Computed values

Compound; Theory; Remark; Vacuum work function of the separated metal slab [eV]; Work of separation W_sep without relaxation [J m⁻²]
amorphous HfSiO4 with a crystalline HfZr metal gate, with 4.5 O/nm² at the interface; r2SCAN meta-GGA; a learned potential made the glass; 3.721; 1.944
amorphous Al2O3 with a largely disordered Mg3Ba metal gate; r2SCAN meta-GGA; a learned potential made the glass; 2.637; 2.189